First-principles data

trigonal Sc2H2IBr3 [P3m1, trigonal] by HISS -> calculated minimum vertical band gap 3.470 eV
orthorhombic Cu2SnS3 [Imm2, orthorhombic], -2% biaxial strain parallel to (001) by r2SCAN meta-GGA -> electronic density of states near the Fermi level (within about 0.2 eV) 0.036 states/eV per atom, energy relative to the unstrained structure 4.287 meV per atom, half-trace of the in-plane stress tensor (compression negative) -1.749 GPa
orthorhombic SnSe2 [Pbcn, orthorhombic] by r2SCAN meta-GGA (remark: without LO-TO splitting) -> highest optical phonon frequency at Γ 208 cm⁻¹
YZrCu2Ga2 [P-6m2] by r2SCAN+SOC -> volume per atom 17.9 Å³/atom
tetragonal CdBeSSe [P-4m2, tetragonal] by TASK -> reciprocal of the direction-averaged inverse hole effective mass 0.474 m₀
tetragonal LiCo2GaS4 [I-42m, tetragonal] by r2SCAN meta-GGA -> largest on-site spin moment 2.312 Bohr magnetons
Ti3W3Ge2Si [P-62m] by DFT (PBEsol) -> volume per atom 15.1 Å³/atom
Ta2CrFe [Fm-3m], +2% biaxial strain in the (001) plane by r2SCAN+rVV10 -> volume per atom 14.6 Å³/atom
tetragonal YRuRhAs2 [I-4m2, tetragonal] by vdW-DF2 -> electronic density of states near the Fermi level (within about 0.2 eV) 0.644 states/eV per atom
α-cristobalite SiO2 [P43212] by GLLB-SC -> calculated energy band gap 9.83 eV; vs experiment: SiO2 (hexagonal, P3121): band gap = 8.9 eV (direct)
rhombohedral TaW4 [R-3m, rhombohedral], -1% biaxial strain parallel to (11-20) by r2SCAN meta-GGA -> lowest optical phonon frequency at Γ (imaginary shown as negative) 168.2 cm⁻¹
La2Ag2O5 [C2/m] by r2SCAN+D3(BJ)+SOC -> electronic density of states near the Fermi level (within about 0.2 eV) 0.265 states/eV per atom
monoclinic Cu2CdGeSe3Te [Cm, monoclinic], uniaxial [010] strain of +0.5% by GW (G0W0@r2SCAN) -> calculated energy band gap 0.28 eV
rhombohedral Ga2Al5As2Sb5 [R3m, rhombohedral] by Hartree-Fock -> lowest optical phonon frequency at Γ (imaginary shown as negative) 36.80 cm⁻¹
rhombohedral VSe2 [R3m, rhombohedral], under 3 GPa by r2SCAN+D3(BJ) -> magnetization M 0.33 Bohr magnetons per atom
rhombohedral Zr2AlC [R-3m, rhombohedral], cell parameters taken from Zr2GaC by DFT (PBEsol) -> electronic density of states near the Fermi level (within about 0.2 eV) 0.380 states/eV per atom, average electron speed at the Fermi level 4.538 10⁵ m/s, ħω_p (directional average) 3.928 eV, free-carrier plasma energy in the ab plane 4.503 eV, c-axis unscreened plasma energy 2.394 eV, orientation-averaged ρλ product 17.30 10⁻¹⁶ Ω m²
L12 TaRh3 [Pm-3m, cubic], uniaxial [110] strain of -1.2% by DFT (PBEsol) -> lowest optical phonon frequency at Γ (imaginary shown as negative) 130.9 cm⁻¹
Sn2Cd3SSe4 [Imm2], on the lattice of Zn2Cd3SSe4 by r2SCANh -> calculated energy band gap 1.37 eV
tetragonal CaRh2Ge2 [I4/mmm, tetragonal] by DFT (PBEsol) -> ρ(300 K) 13.2 μΩ·cm
tetragonal YV2Ge2 [I4/mmm, tetragonal] by DFT (PBEsol) -> elastic stiffness coefficient c33 259.4 GPa, elastic stiffness coefficient c44 98.24 GPa, ħω_p (directional average) 3.348 eV, free-carrier plasma energy in the ab plane 3.742 eV, orientation-averaged ρλ product 18.98 10⁻¹⁶ Ω m², resistivity–mean free path product in the basal plane 15.48 10⁻¹⁶ Ω m²
monoclinic RbMgAuSe2 [P2/c, monoclinic] by DFT (PBEsol) (remark: doubtful: it relaxed to a cell whose proportions differ from the given one's by over 8%) -> bulk modulus K 22 GPa
monoclinic YClBr2 [C2/m, monoclinic] by rVV10 -> volume per atom 33.3 Å³/atom
Y2IrNi3 [R-3m] by r2SCAN meta-GGA -> phonon-limited in-plane resistivity ρ_ab at 300 K 37.53 μΩ·cm, ρ_ph(300 K) along c 39.53 μΩ·cm, λ_ep 0.477, mean free path of electrons at 300 K 3.504 nm
tetragonal Y3NiAg2 [P4/mmm, tetragonal] by PBEsol+DMFT -> max. long-lived d moment (PM state) 0.066 Bohr magnetons, largest unscreened (instantaneous) d-shell local moment 1.016 Bohr magnetons, mass enhancement m*/m 1.072